* surface decomposition of SiHBr* to SiBr* + H* on the Si termination of tetragonal-phase WSi<sub>2</sub>(112): rev-vdW-DF2 (remark: this method missed its lab check; the surface itself rearranges; the barrier may be too low, as DFT didn't follow the whole path) activation barrier from the adsorbed reactant 0.58 eV
* surface dissociation step SiF<sub>3</sub>* + * → SiF<sub>2</sub>* + F* on Co/Si-terminated CoSi(100): rev-vdW-DF2 (remark: this method missed its lab check) activation barrier from the adsorbed reactant 0.66 eV
* bare Ir(111), etch step XeF2(g) → F (on 1 Ir) + XeF (on 1 Ir) (XeF2 breaking its Xe-F bond), 1.02 nm² cell: rev-vdW-DF2//r2SCAN+rVV10 (remark: not checked against measurements) reaction energy (from the separated reactants to the product) -1.56 eV
* amorphous WO3 with 4.1 OH per nm² (a model of tungsten's native oxide), reaction pyridine → C5H4N* + H* (by C-H scission), 1.46 nm² cell, gas at 10 Pa: transition-state theory on r2SCAN+rVV10 (remark: this method missed its lab check on sticking probabilities; a lower path may exist; one patch of a glass that a learned potential made; with estimated vibrations) log10 of the prefactor of the reaction from the adsorbed state in s⁻¹ (250 °C) 13.8, log10 of the rate constant of the reaction from the adsorbed state in s⁻¹ (250 °C) -12.5
* cleavage of the Ge–O bond by HF in water for the Ge(OH)<sub>2</sub>F-OSiH<sub>3</sub> cluster model of oxidized SiGe, 3 further explicit waters, etchant at 1 mol/L, an alternative to the lowest path found, associative path: r2SCAN-D4/SMD//B3LYP-D4 (remark: this method missed its lab check) Gibbs energy barrier at 25 °C (largest rise from the reactants or any minimum reached first) 36.7 kJ/mol
* beta-trisilicon tetranitride, Er<sub>Si</sub> defect, charge -1, no free-carrier scattering, averaged over directions: HSE06 (partly with r2SCAN force constants) + T-matrix and Boltzmann transport (remark: the same calculation in r2SCAN missed its lab check on dopants that give free carriers; the defect's scattering is probably a little low; this method makes the pure crystal's conductivity far too high) lattice thermal conductivity at 300 K (1e17 defects/cm³) 202 W/(m K), lattice thermal conductivity at 300 K (1e18 defects/cm³) 188 W/(m K), lattice thermal conductivity at 300 K (1e19 defects/cm³) 131 W/(m K), lattice thermal conductivity at 300 K (1e20 defects/cm³) 49.4 W/(m K)
* diamond cubic Si (Fd-3m), interstitial N, charge 0, spin 1/2, about Cs symmetry, nucleus: Si with 4 Si at 2.36 to 2.45 Å, 5.66 Å from the atom with the most spin: PBEsol on HSE06 geometries (remark: the isotropic part lacks core polarization) isotropic ²⁹Si hyperfine coupling a -79.1 MHz, axial ²⁹Si hyperfine coupling b (A∥ = a + 2b) -5.60 MHz
* reaction Zn(N(CH3)2)(C2H5)* → Zn(N(CH3)2)* + C2H5* on W(110): r2SCAN+rVV10//rev-vdW-DF2 (remark: the same calculation in rev-vdW-DF2 missed its lab check) activation barrier from the adsorbed reactant 0.34 eV, energy of the transition state relative to the gas-phase reactant -2.87 eV
* gas-phase SbFCl fragmenting into SbF and atomic chlorine: B2GP-PLYP-D3(BJ)//ωB97X-D3(BJ) (remark: not checked against measurements) bond dissociation energy at 0 K 3.28 eV
* gas-phase reaction Zn(acac)2(PMe3) → Zn(acac)2 + PMe3, acac: acetylacetonato: a collision-limit estimate on ωB97M(2)//PBE0-D3(BJ) (remark: not checked against measurements) log10 of an upper bound on the high-pressure rate constant in s⁻¹ (200 °C) 12.6
* borophosphosilicate glass with three B and two P to 14 Si (modelled as Si28B6P4O75), reaction P=O + H2O → P(OH)-OH of one molecule with one P=O bond, at one 1.45 Å bond picked as typical, with the attacked P bonded to O at 1.45, O at 1.57, O at 1.57 and O at 1.58 Å, and the double bond's O to P at 1.45 Å, the 1st of 2 such: transition-state theory on r2SCAN+rVV10 (remark: not checked against measurements; the glass is a bond-switching model; other bonds change too; may be several orders of magnitude too high; no tunnelling or back reaction) log10 of the rate per bond in s⁻¹ (in equilibrium with the gas at 1 bar, 25 °C) -10.4
* monoclinic ZrO2 (P21/c), Hg on Zr's site, net spin 0 μB at charge +2 and 1 μB at charge +1: r²SCAN (remark: such energies were too low in their lab check) vertical emission energy if radiative (electron capture at charge +2) 3.13 eV